Simulation summary

According to r²SCAN on HSE06 geometries, a N_O-La_Zr pair in zircon-type ZrSiO4 (charge +1, spin 1/2, about C1 symmetry, nucleus: Si with 3 O at 1.59 to 1.60 Å and 1 N at 1.81 Å, 1.81 Å from the atom with the most spin) (remark: a lower, rearranged state exists) has a net spin on the atom (in its Voronoi cell) of 0.003 electrons.
According to RPBE//r²SCAN+rVV10, the etch step (*O)3SiF + CH3F(g) → (*O)2SiF2 + *OCH3 (CH3F breaking the Si-O back bond) on non-crystalline SiO2 bearing 4.1 fluorine atoms per nm² (reacting Si: initial d(Si-F) = 1.56 Å, d(Si-O) = 1.61, 1.62, 1.64 Å, 1.61 Å bond broken, 1.45 nm² supercell) (remark: not checked against measurements; one patch of a glass that a learned potential made; one site of one small amorphous model; other bonds change too; the surface is metastable, as it has a lower form) has a reaction energy (from the separated reactants to the product) of 1.49 eV.